Computed values

[DFT-LDA] Li3CrS4 (lithium chromium sulfide) in P-43m, No. 215: magnetization M = 0.12 μB/atom
[DFT-LDA] MoCo2Al intermetallic in Fm-3m, No. 225: magnetization M = 0.46 μB/atom
[WC] Mn2PtNi9 in P4/mmm: magnetization M = 1.01 μB/atom
[r2SCAN meta-GGA] Co in Fm-3m: magnetization M = 1.84 μB/atom [lab value: saturation moment per atom = 1.7 μB (close-packed cubic)]
[GGA-PBE] Ta3Ni20B6 in Fm-3m: magnetization M = 0.00 μB/atom
[optB88-vdW] Co2PdMn intermetallic in P21/m, No. 11: magnetization M = 0.53 μB/atom
[r2SCAN meta-GGA] RbMnF4 (rubidium manganese fluoride) in P21/c, No. 14: magnetization M = 0.67 μB/atom
[LAK] RhPt2Ni intermetallic in P3m1, No. 156, in the unit cell of CoPt2Ni: magnetization M = 0.76 μB/atom